DFT results

(N2)_i in a-InGaZnO4 (270 K/ps quench), mean over sites beside voids by HSE06 (relaxed in HSE06) (remark: a learned potential made the glass; not checked against measurements; a lower hop is often missed; one hop doesn't show how mobile it is) -> lowest single-hop barrier (charge 0, N2 moves to another place) 1.93 eV